We ran DFT-r2SCAN on In4Al2AsSb5 (P3m1, #156) ((0001) plane strained biaxially by +2%) and found that its lowest optical phonon at the zone centre (negative if imaginary) is 26.09 cm⁻¹.

In the lab, SnO2 (rutile, P42/mnm) shows a band gap of 3.6 eV (direct, low temperature). We ran LC-ωPBE on anatase-type SnO2 and found that its calculated smallest direct gap is 9.512 eV.